Ge(100)-(2×1) with coadsorbed OH and H (one pair per dimer, all OH along one edge of the dimer row), band of the antisymmetric Hf-N stretch of N bonded to two C and Hf (mixed with the rock of CH3 bonded to N; skeletal bend at N bonded to two C and Hf; one mode per cell) at the reacting site after the step O-H* + Hf(NEtMe)4 → O-Hf(NEtMe)3* + HNEtMe, cell area 1.3 nm²; DFT (PBEsol) (remark: the product may have lower forms); harmonic normal-mode frequency 497 cm^-1
dissociative ionization of gaseous TaO2(OH) into TaO(OH) + O⁺ + 2 e⁻ by electron impact; ωB97M-V//ωB97X-D3(BJ) (remark: not checked against measurements; spin-contaminated); reaction threshold energy from thermochemistry at 0 K 20.32 eV
gaseous BeCl2, name: beryllium dichloride; binary-encounter-Bethe (BEB) theory on Hartree-Fock orbitals with an ωB97M-V threshold (remark: not checked against measurements); total EI cross section (15 eV) 0.802 Å²; total EI cross section (20 eV) 2.90 Å²; total EI cross section (30 eV) 5.49 Å²; total EI cross section (50 eV) 7.50 Å²; total EI cross section (70 eV) 7.81 Å²; total EI cross section (100 eV) 7.46 Å²
one Sr atom on an ideal, vacancy-free hexagonal bilayer SiO2 film (free-standing); r2SCAN+rVV10 (remark: not checked against measurements); cross-layer diffusion barrier starting at the landing site 1.68 eV
the reaction Co(PF3)4* → Co(PF3)3* + PF3* on Si-terminated CoSi2(111); harmonic transition-state theory on optB88-vdW//rev-vdW-DF2 (remark: the same calculation in rev-vdW-DF2 missed its lab check on barriers; the saddle is mainly another motion than the bond's breaking); common logarithm of the rate constant of the back reaction in s⁻¹ per site, at 300 °C and unit coverages -7.8
gas-phase reaction PtMe2(cod) + NH3 → PtMe(NH2)(cod) + CH4, cod: 1,5-cyclooctadiene; CCSD(T)//PBE0-D3(BJ) (remark: not checked against measurements; the barrier from the reactants' complex may be much higher); ΔH‡ (298 K), one step, relative to separated reactants 159.7 kJ/mol
amorphous indium-gallium oxide (1:1 In:Ga), Ga atom (bonded to 4 O at 1.80 to 1.85 Å), defect-free quenched configuration #4; HSE06 on r2SCAN geometries (remark: such values missed their lab check; a learned potential made the glass); ⁷¹Ga quadrupole coupling C_Q (eQV_zz/h) -13.4 MHz
Hf0.5Zr0.5O2 (polar orthorhombic Pca2₁) doped with Ca on 3.12% of the cation sublattice and charge-balanced by vacancies on 1.56% of O sites, σ = 0, Zr16Hf15CaO63 SQS (one configuration), homogeneous P reversal through Pbcm, O anions traversing the metal planes; DFT (PBEsol) (remark: the same calculation in r2SCAN+rVV10 missed its lab check; real films switch at far lower fields); intrinsic coercive field from max. dE/dP along the path, forward switching 17.0 MV/cm; backward intrinsic coercive field (maximum-slope estimate from the switching path) 17.1 MV/cm
hafnon (hafnium(IV) silicate), Mn-for-Hf substitution, ground-state configuration in each charge state; DD-r2SCAN (remark: the supercell may bias an open shell's anisotropy; not checked against measurements); gradient of formation energy against tensile biaxial strain, (001) plane, charge -1, p-type limit (EF at VBM) 188 meV/%; lowest slope of formation energy vs. tensile strain among defect orientations, uniaxial stress along [100], charge -1, Fermi level at the valence band maximum 69 meV/%; formation energy change per unit tensile strain under [100] uniaxial stress, highest value over orientations, q = -1, EF at the valence band maximum 109 meV/%
reactant complex of the gas-phase reaction Hf(CH3O)3Cp + B(OH)(OSiH3)2 → Hf(OB(OSiH3)2)(CH3O)3 + CpH, singlet; second reactant: a molecular model of boron's hydroxyl; surface modeled: silica; ωB97X-D3(BJ); separation of the hydrogen and carbon atoms between which the reaction forms a bond 2.96 Å; Mayer bond index of the H-C bond that the reaction creates 0.00
amorphous gallium-zinc oxide (1:2 Ga:Zn), O atom (bonded to 2 Ga and 1 Zn; to 2 Ga and 2 Zn without the defect; 2.26 Å from the defect) at an O vacancy holding two H (charge +2; as one H on metal and a hydroxyl; the missing O was bonded to 1 Ga and 3 Zn; nearest metals Ga at 1.9 Å, Zn at 1.9 Å, Zn at 2.1 Å, Zn at 2.8 Å and Zn at 3.3 Å); DFT (r2SCAN) (remark: such values missed their lab check; a learned potential made the glass; the sign means little, as η is near 1); oxygen-17 quadrupolar coupling C_Q 3.65 MHz; EFG tensor asymmetry 0.93
reaction Rh(Cp)* + O* → Rh(cyclo[CCHCHCHCH])* + OH* on Rh(211); optB88-vdW//rev-vdW-DF2 (remark: the same calculation in rev-vdW-DF2 missed its lab check); ETS − EIS, with the reactants adsorbed separately as the initial state 1.26 eV
reaction Ru(dmbd)* → Ru(CH3C(CH2)C(CH2)CH2)* + H* on Ru/Si-terminated CsCl-type RuSi(110), dmbd: 2,3-dimethylbutadiene; optB88-vdW//rev-vdW-DF2 (remark: this method puts whole depositions too far uphill); reaction energy with each species adsorbed separately 0.50 eV
non-crystalline In–Ga–Zn oxide with [In]:[Ga]:[Zn] = 1:4:1, O atom (bonded to 1 In and 2 Ga; 2.96 Å from the defect) at an O vacancy holding one H (charge -1; as H on metal; the missing O was bonded to 1 In and 2 Ga; nearest metals Ga at 1.7 Å, In at 1.8 Å, Ga at 2.3 Å, Ga at 3.2 Å and Ga at 3.3 Å); DFT (r2SCAN) (remark: such values missed their lab check; a learned potential made the glass; metals trap two of the electrons, and in HSE06 such forms are almost never as stable as charge +1); oxygen-17 quadrupolar coupling C_Q 5.49 MHz; EFG tensor asymmetry 0.21
amorphous Ga2O3, Ga atom (bonded to 4 O at 1.81 to 1.87 Å) (the higher in coupling of 2 such), defect-free, quenched sample 1; r2SCAN with semicore states (remark: such values missed their lab check; a learned potential made the glass); ⁷¹Ga quadrupole coupling C_Q (eQV_zz/h) 21.4 MHz
cleavage of the Si–Si bond in the Si cluster model SiH2(OH)-Si(OH)3 by HF in water, extra explicit waters: 3, etchant: 1 M, mechanism: associative; PBE0-D3(BJ)/SMD//B3LYP-D4 (remark: this method missed its lab check); Gibbs free energy of the reactant complex relative to the separated reactants at 25 °C 5.9 kJ/mol; free energy of TS1 with respect to the isolated reactants at 25 °C (Si–F formation with 2 H transfers) 71.9 kJ/mol; free energy of intermediate 1 (adduct) at 25 °C with respect to the separated reactants 47.9 kJ/mol; Gibbs energy change from the separated reactants to transition state 2 (Si–Si bond scission) at 25 °C 89.7 kJ/mol; G(INT2) − G(separated reactants) at 25 °C (bond broken, new group on the center) 73.6 kJ/mol; Gibbs free energy change from the separated reactants to the product complex at 25 °C -106.1 kJ/mol
amorphous In-Zn oxide (In:Zn = 1:5), O atom (bonded to 4 Zn at 1.93 to 1.99 Å), defect-free, quenched sample 2; HSE06 on r2SCAN geometries (remark: such values missed their lab check; a learned potential made the glass); oxygen-17 quadrupolar coupling C_Q 1.62 MHz
cubic diindium trioxide, pair made of interstitial F and a Ge-for-In substitution, +1 charge state, spin-1/2, at the In site with 6 O neighbors at an average distance of 2.18 Å, near-C1 symmetry; PBEsol on HSE06 geometries (remark: a lower, rearranged state exists); spin population summed over all F atoms 0.07 electrons; spin population summed over all Ge atoms -0.01 electrons; spin population summed over all In atoms -0.01 electrons; spin population summed over all O atoms 0.95 electrons
Pt2Si (diplatinum silicide) (I4/mmm, #139), Si-rich by 0.2 at.%; r2SCAN + transition-state theory with r2SCAN vibrations (remark: this method missed its lab check on diffusion in compounds; a lower path may exist); Arrhenius activation energy of the c-axis mass-transport diffusion coefficient of complete formula units (not a tracer coefficient) at 300 °C 2.07 eV; log10 of the mass-transport (not tracer) diffusion coefficient of whole formula units in cm²/s at 100 °C along the c axis -30.7; log10 of the mass-transport (not tracer) diffusion coefficient of whole formula units in cm²/s at 300 °C along the c axis -20.9; log10 of the mass-transport (not tracer) diffusion coefficient of whole formula units in cm²/s at 400 °C along the c axis -18.1; D0,c(formula unit), net transport, not tracer 0.002 cm²/s; pressure-derived activation volume Va of the formula-unit mass-transport diffusivity (non-tracer), along [001] 0.76 atomic volumes
gaseous ZnEt(nPr)⁺, doublet, cation of: ethyl(propyl)zinc; ωB97X-D3(BJ); Hirshfeld atomic charge of Zn 0.57 e; Hirshfeld partial charge on the ethyl (Et) ligand 0.19 e; Hirshfeld charge on the propyl ligand 0.23 e; Hirshfeld spin population ρ_spin(Zn) 0.04; spin population (Hirshfeld) of the ethyl fragment 0.48; Hirshfeld spin population on the propyl ligand 0.48
gaseous Si(OH)(OMe)2, name: hydroxodimethoxosilicon; ωB97M-V//ωB97X-D3(BJ); Si 3p character of the orbital vacated on vertical ionization 30 %; O 2p character of the orbital vacated on vertical ionization 30 %; Si 3s character of the orbital vacated on vertical ionization 28 %; proportion of the orbital vacated on vertical ionisation lying outside the occupied shells of the free atoms 6 %; rms radius of the orbital vacated by ionization without geometry relaxation 1.7 Å
cleavage of the Ti–O bond by aqueous HF2⁻ in the Ti(OH)2F-OTi(OH)3 cluster model of TiO2, 3 additional explicit water molecules, 1 M etchant, pathway in which the metal first binds the incoming group; ωB97M-V/C-PCM//B3LYP-D4 (remark: this method missed its lab check; the metal has fewer neighbors than in many solids, so may react far more easily than its film; the metal may hold too few waters; ωB97M-V's barriers on metals are below measured ones; forms with a further bridge, which can be much lower, were left out); ΔG‡(25 °C, largest rise from reactants or any earlier minimum) 60.7 kJ/mol; base-10 logarithm of the per-bond Eyring rate in s⁻¹ at 25 °C and an etchant concentration of 1 mol L⁻¹ 2.2
orthorhombic Pca2₁ ZrO2, single-domain (101) epitaxial film at +3% in-plane biaxial strain, 1 ∥ long axis, 3 ∥ polarization defined relative to the fluorite phase; DFT (LDA) (remark: not checked against measurements; functionals disagree widely); piezoelectric modulus e33 -2.05 C/m²
Pca2₁ HfO2 with an uncompensated oxygen-vacancy concentration of 3.12% of the O sublattice, single-domain (111)-oriented film, -2% biaxial strain, Hf32O62 supercell, axis 1 along the long axis, axis 3 along the polarization referenced to fluorite; DFT (LDA) (remark: not checked against measurements); piezoelectric modulus e33 -2.26 C/m²; piezoelectric modulus e31 -0.96 C/m²; piezoelectric modulus e32 -1.47 C/m²; piezoelectric modulus e15 -0.05 C/m²; piezoelectric modulus e24 0.77 C/m²
molybdenum (110) surface with adsorbed SiH, surface cell area 1.12 nm²; rev-vdW-DF2; surface work function at 14.3 adsorbates/nm² 3.85 eV; average QTAIM (Bader) charge per adsorbate at 14.3 nm⁻² -0.13 e
the gas-phase addition MoOF4 + HCl → Mo(OH)ClF4; ωB97X-D3(BJ); ΔS_rxn at 298 K and 1 bar -128.4 J/(mol K); zero-point energy correction to the reaction enthalpy 11.9 kJ/mol
the gas-phase ligand exchange CuI + AlH3 → CuH + AlH2I; ωB97M-V//ωB97X-D3(BJ) (remark: not checked against measurements); ΔH_rxn at 298 K 13.1 kJ/mol; molar Gibbs energy change on reaction at 100 °C and a pressure of 1 bar 10.8 kJ/mol; molar Gibbs energy change on reaction at 200 °C and a pressure of 1 bar 10.1 kJ/mol; molar Gibbs energy change on reaction at 300 °C and a pressure of 1 bar 9.4 kJ/mol; molar Gibbs energy change on reaction at 400 °C and a pressure of 1 bar 8.6 kJ/mol
gas-phase ligand exchange between Ga(CH3)3 and SiH2Cl2 to form Ga(CH3)2Cl and SiH2ClCH3; ωB97X-D3(BJ); ΔS‡ (298 K, 1 bar, singlet path, vs. separated reactants) -184.9 J/(mol K); zero-point energy of the singlet transition state relative to the separated reactants 8.3 kJ/mol
O in hcp Ti at the symmetric tilt grain boundary with boundary plane (10-11) and rotation axis [1-210], solute coverage of one atom per 0.78 nm²; DFT (PBEsol) (remark: the same calculation in r2SCAN missed its lab check); ΔE_seg for the lowest-energy segregation site, bulk Ti interstitial reference (negative = attractive) -0.03 eV
wurtzite zinc monoxide (P63mc, #186), Au-for-Zn substitution; r2SCAN with HSE06 band edges (remark: this method missed its lab check on levels); ZPL for capture of a valence-band hole (initial charge state -1) 1.64 eV; Franck–Condon relaxation energy on hole trapping by the -1 charge state 0.46 eV; average phonon energy for hole capture in charge state -1 45 meV; lower limit of the Huang-Rhys parameter for hole capture at q = -1 10.3; ΔEb (classical, nonradiative hole capture, q = -1) 0.75 eV; photoluminescence linewidth at 300 K for recombination of a valence-band hole with the defect in charge state -1 0.41 eV
gaseous LaCp2(OH); PBE0-D3(BJ); shortest La-C distance, centre to ligand 2.814 Å; upper end of the range of central La to ligand C distances 2.838 Å; distance from the central La to the ligand O atom 2.135 Å; intrinsic atomic orbital partial charge on the central lanthanum 1.23 e; q_Bader(La), central atom 2.01 e
ordered Hf0.5Zr0.5O2 (Pc, #7), diffusion of interstitial Co, an ordered alloy, path: the lowest for long-range travel along one line, charge +3; DFT (r2SCAN) (remark: a change of spin could lower the barrier; a rival form or path lies close; the supercell may bias an open shell's anisotropy; not checked against measurements); activation energy for migration under hydrostatic strain, volume change -1.5% 3.148 eV; activation energy for migration under hydrostatic strain, volume change +1.5% 3.143 eV; migration energy at -2% biaxial strain in the (001) plane 3.223 eV; migration energy at +2% biaxial strain in the (001) plane 3.157 eV; diffusion barrier under uniaxial [100] loading, strain -1% 3.153 eV; diffusion barrier under uniaxial [100] loading, strain +1% 3.147 eV